## Rb2KAu3Bi2 in R-3m, under +1.5% shear between [0001] and [11-20]
GGA-PBEsol results
energy relative to the unstrained cell: 0.179 meV/atom
shear stress: 0.117 GPa

## InGaAs2 in R-3m
r²SCAN results
volume: 20.9 Å³/atom

## Rb2NaCoH6 in P-3m1
GGA-PBEsol results
onset of strong absorption (10 per μm): 3.802 eV
reflectance at 589 nm: 11.01 %
refractive index at 589 nm: 1.991
extinction coefficient at 589 nm: 0.052
refractive index at 193 nm: 1.328
extinction coefficient at 193 nm: 0.632

## WSnSSe2Te in P3m1
HSE results
density of states within about 0.4 eV of the Fermi level: 0.150 states/eV per atom

## Mg2Zn5S5Se2 in R3m
r²SCAN results
energy of formation: -1.12 eV/atom

## Ti4MoCu3 in P4/mmm
EAM (force field) results
remark: without LO-TO splitting
top optical phonon: 251 cm-1

## CoPtPdNi5 in P4/mmm, +0.5% uniaxial strain along [110]
GGA-PBEsol results
lattice constant a: 3.677 Å
lattice constant c: 6.882 Å
density: 11.67 g/cm³
mean distance to the nearest neighbour: 2.469 Å
shortest distance from Ni to its first shell of neighbours: 2.428 Å
longest distance from Ni to its first shell of neighbours: 2.612 Å

## ThZrTiO6 in Cm, under uniaxial strain of +0.8% in the [100] direction
HSE results
remark: doubtful
hole mass (harmonic mean over directions): 1.480 m_e

## Sr5CaMg4 in P4/mmm
GGA-PBEsol results
volume: 37.4 Å³/atom

## SrMn7O12 in Im-3, -3% biaxial strain parallel to (001), zero out-of-plane strain
SevenNet-0 (machine-learned potential) results
energy relative to the unstrained cell: 18.71 meV/atom
mean in-plane stress, positive in tension: -10.22 GPa

## Cu3NbS4 in I-42m
GGA-PBEsol results
bulk modulus: 91 GPa

## BaCaRuAlO6 in F-43m
SCAN results
remark: not the ground state; doubtful: it includes the strain energy of another functional's geometry
energy of formation: -2.61 eV/atom

## Ca2Zn4AlGa3 in C222
HSEsol results
theoretical band gap: 0.00 eV

## Cr3Ge in Fm-3m
GGA-PBEsol results
volume: 11.9 Å³/atom

## SnZnSe2 in P3m1
GW (G₀W₀@HSE06) results
theoretical smallest direct gap: 1.384 eV

## SrCaCu4O4 in I-4m2, under +4.5% shear between [100] and [001]
GGA-PBEsol results
hole mass (harmonic mean over directions): 0.589 m_e
energy relative to the unstrained cell: 2.182 meV/atom
shear stress: 1.152 GPa